DFT results

Ta4VPd (Amm2) / DFT-r2SCAN / lattice constant a 3.248 Å / lattice constant b 4.657 Å / lattice constant c 13.26 Å / density 14.59 g/cm³ / mean distance to the nearest neighbour 2.706 Å / shortest distance from Ta to its first shell of neighbours 2.641 Å